First-principles data

## rutile TiO2 with 2 Al for Ti and 1 O vacancy in 16 formula units, lowest arrangement found, (101) film clamped to the lattice of MoO2, space group P1, the ideal rutile cell's axes, single domain at 0 K and fixed strain
DFT (LDA) results
remark: the same calculation in r2SCAN+rVV10 missed its lab check; the rutile cell can't hold a distortion that may lower it; for one orientation of the dopants; the cell is polar, so this may be a frozen ferroelectric's response; undoped rutile TiO2 comes out much too soft
minimum eigenvalue of the total (electronic + ionic) dielectric tensor: 35.8
median eigenvalue of the static permittivity tensor εs: 106
maximum principal static relative permittivity: 201

## perovskite modification of SrTiO3, (111) film at +1% biaxial strain, space group Cc, pseudocubic axes a ≤ b ≤ c, single domain at 0 K and fixed strain
DFT (LDA) results
remark: the same calculation in r2SCAN+rVV10 missed its lab check; a very soft mode makes the permittivity uncertain normal to the film; functionals disagree over twofold along one direction; functionals disagree on how polar it is; the cell is polar, so this may be a frozen ferroelectric's response; omits the quantum motion that keeps real SrTiO3 non-polar
minimum eigenvalue of the total (electronic + ionic) dielectric tensor: 398
median eigenvalue of the static permittivity tensor εs: 940
maximum principal static relative permittivity: 1390